Calculated properties

Formula, Symmetry, Case, Theory, Result
CeRuSi, P4/nmm, -, DFT (PBEsol), electronic density of states near the Fermi level (within about 0.2 eV) 1.655 states/eV per atom; spin polarization near EF 41.53 %; maximum atom-resolved spin moment 0.317 Bohr magnetons
Sn3S2Se, C2/m, uniaxially strained by +2% along [001], rev-vdW-DF2, distance from Se to its farthest first-shell neighbor 3.036 Å; strain averaged over the two transverse directions -0.609 %